H adsorbed on clean Ru(0001), coverage 15.9 nm⁻², simulation cell with a 0.76 nm² cross-section parallel to the surface / r2SCAN+rVV10 (remark: from a provisional projection) / ICOHP_avg,before of retained Ru–Ru back bonds for surface Ru that ends up bonded to 3 added H -1.57 eV / mean ICOHP of the intact Ru–Ru back bonds after modification, for surface Ru bonded to 3 added H -1.39 eV
RuAl(110) + 16.0 N/nm² (adsorbed on the bare surface), simulation cell with a 1.00 nm² cross-section parallel to the surface / r2SCAN+rVV10 (remark: a rebuilt layer, which a real surface needn't reach; from a provisional projection; r2SCAN+rVV10's magnetism here may be an artefact) / ⟨ICOHP⟩ of intact Al–Ru back bonds, before modification, surface Al sites taking up 1 added N -1.71 eV / mean ICOHP of the intact Al–Ru back bonds after modification, for surface Al bonded to 1 added N -1.51 eV